Simulation summary

Crystal & Symmetry & System & Method & Result \\
\hline
TiSi6C7 & Imm2 & - & r2SCAN+rVV10 & formation enthalpy -0.30 eV/atom \\
rhombohedral ScIn$_2$AlN$_4$ & R3m, No. 160 & germanium atom occupying an aluminum lattice site (GeAl), 1-in-4 replacement & r2SCAN+rVV10 & substitutional energy 4.12 eV \\
hexagonal CaCuSn & P$\bar{6}$2m, No. 189 & - & PET-OMAD-S (machine-learned potential) & elastic tensor component C$_{44}$ 41.67 GPa; polycrystalline Poisson's ratio ν (Hill average) 0.273; isotropic aggregate V$_P$ 4.143 km s⁻¹; polycrystalline transverse sound velocity 2.315 km s⁻¹; elastic Debye temperature θ$_D$ 278.1 K \\
CrB-type NiB & - & - & HSE06 & average DOS within approximately ±0.4 eV of the Fermi level 0.187 states/eV per atom \\